* Al(SO4)F (C2/c), electrons: r2SCAN+SOC Seebeck coefficient at 600 K (doping 1e+18 per cm³) -503 μV/K, Seebeck coefficient at 600 K (doping 1e+19 per cm³) -307 μV/K, Seebeck coefficient at 600 K (doping 1e+20 per cm³) -131 μV/K
* BaSr2Si3O9 (P-1), electrons: HSE06+SOC Seebeck coefficient at 600 K (doping 1e+18 per cm³) -479 μV/K, Seebeck coefficient at 600 K (doping 1e+19 per cm³) -284 μV/K, Seebeck coefficient at 600 K (doping 1e+20 per cm³) -113 μV/K
* SrTeO3·H2O (P21/c), holes: HSE06+SOC (remark: The holes are so heavy that they may hop rather than move in bands, which the calculation assumes) Seebeck coefficient at 600 K (doping 1e+18 per cm³) 753 μV/K, Seebeck coefficient at 600 K (doping 1e+19 per cm³) 555 μV/K, Seebeck coefficient at 600 K (doping 1e+20 per cm³) 357 μV/K, Seebeck coefficient at 600 K (doping 1e+21 per cm³) 164 μV/K
* AlSiSe (R-3m), electrons: HSE06+SOC Seebeck coefficient at 600 K (doping 1e+18 per cm³) -624 μV/K, Seebeck coefficient at 600 K (doping 1e+19 per cm³) -426 μV/K, Seebeck coefficient at 600 K (doping 1e+20 per cm³) -233 μV/K, Seebeck coefficient at 600 K (doping 1e+21 per cm³) -74 μV/K
* Cu2CdO4 (I41/a), holes: HSE06+SOC Seebeck coefficient at 600 K (doping 1e+18 per cm³) 763 μV/K, Seebeck coefficient at 600 K (doping 1e+19 per cm³) 564 μV/K, Seebeck coefficient at 600 K (doping 1e+20 per cm³) 367 μV/K, Seebeck coefficient at 600 K (doping 1e+21 per cm³) 175 μV/K
* LaYZn2As2O2 (P4mm), electrons: HSE06+SOC Seebeck coefficient at 600 K (doping 1e+18 per cm³) -516 μV/K, Seebeck coefficient at 600 K (doping 1e+19 per cm³) -327 μV/K, Seebeck coefficient at 600 K (doping 1e+20 per cm³) -182 μV/K, Seebeck coefficient at 600 K (doping 1e+21 per cm³) -76 μV/K
* Zn2PN3 (Cmc21), electrons: r2SCAN+SOC Seebeck coefficient at 600 K (doping 1e+18 per cm³) -442 μV/K, Seebeck coefficient at 600 K (doping 1e+19 per cm³) -249 μV/K, Seebeck coefficient at 600 K (doping 1e+20 per cm³) -91 μV/K
* HgCdS2 (Pna21), electrons: r2SCAN+SOC (remark: The undoped crystal's own electrons and holes change the coefficient by 10 μV/K or more up to 10¹⁸ per cm³ at 900 K, and the second set's often at heavier doping and lower temperature too. Those values hang on the gap, and on giving electrons and holes the same relaxation time. r2SCAN usually makes a gap too narrow. HSE06 gives these bands a gap of 1.33 eV) Seebeck coefficient at 600 K (doping 1e+18 per cm³) -293 μV/K, Seebeck coefficient at 600 K (doping 1e+19 per cm³) -126 μV/K
* CaSiO3-walstromite, electrons: HSE06+SOC Seebeck coefficient at 600 K (doping 1e+18 per cm³) -491 μV/K, Seebeck coefficient at 600 K (doping 1e+19 per cm³) -296 μV/K, Seebeck coefficient at 600 K (doping 1e+20 per cm³) -122 μV/K
* BaCu2GeS4 (P3121), electrons: HSE06+SOC Seebeck coefficient at 600 K (doping 1e+18 per cm³) -592 μV/K, Seebeck coefficient at 600 K (doping 1e+19 per cm³) -395 μV/K, Seebeck coefficient at 600 K (doping 1e+20 per cm³) -207 μV/K, Seebeck coefficient at 600 K (doping 1e+21 per cm³) -65 μV/K
* Mg2CdSeS2 (Cmc21), holes: HSE06+SOC Seebeck coefficient at 600 K (doping 1e+18 per cm³) 720 μV/K, Seebeck coefficient at 600 K (doping 1e+19 per cm³) 522 μV/K, Seebeck coefficient at 600 K (doping 1e+20 per cm³) 327 μV/K, Seebeck coefficient at 600 K (doping 1e+21 per cm³) 154 μV/K
* CaAl2Te4 (P4/nbm), holes: HSE06+SOC Seebeck coefficient at 600 K (doping 1e+18 per cm³) 613 μV/K, Seebeck coefficient at 600 K (doping 1e+19 per cm³) 415 μV/K, Seebeck coefficient at 600 K (doping 1e+20 per cm³) 222 μV/K, Seebeck coefficient at 600 K (doping 1e+21 per cm³) 74 μV/K